DFT results

Formula & Symmetry & Case & Functional & Remark & Result \\
\hline
SrPbSe2 & P4/mmm & (110) surface, 18.4 Å film & WC & doubtful: it includes the strain energy of another functional's geometry & γ$_{surf}$ 0.2 J m-2 \\
Zr$_{3}$S$_{5}$Se & No. 1 & substitutional Br on the Se site (BrSe), 1/4 substitution & HSE06+D3(BJ) & - & theoretical max. energy gap near E$_{F}$ 1.609 eV; theoretical ε(lowest unoccupied) − ε(highest occupied) 0.000 eV \\
Sc$_{4}$H$_{11}$F & No. 8 & neutral interstitial O (O$_{i}$), supercell of 32 atoms & DFT (r2SCAN) & - & largest host-atom relaxation distance 1.020 angstrom \\
TiW$_{3}$N$_{4}$ & No. 44 & (1 0 0) facet, 7.1 Å thick film & r2SCAN+D3(BJ) & - & electron work function 4.6 eV \\
MgCN$_{2}$ & No. 122 & (1 1 0) facet, 9.5 Å thick film & DFT-PBEsol & doubtful: the cells may differ in a second way, such as a distortion that only some of them made, so their differences needn't come from the stated change & VBM depth below vacuum 6.3 eV \\
LaAg$_{2}$Sn$_{2}$ & No. 139 & neutral antisite Sn on the Ag sublattice (SnAg), supercell of 25 atoms & DFT-PBEsol & - & density of states within about 0.4 eV of the Fermi energy 0.391 states/eV per atom \\
ZrTiCu & No. 129 & - & MACE-MPA-0 (machine-learned potential) & - & formation energy from the elements -0.1 eV per atom \\
SnSi$_{7}$Ge$_{8}$ & No. 38 & neutral antisite Sn on the Si sublattice (SnSi) (site 3 of 4), supercell of 48 atoms & DFT (r2SCAN) & - & avg. 1NN radial relaxation around the defect (+ outward, − inward) 0.171 angstrom; largest host-atom relaxation distance 0.172 angstrom \\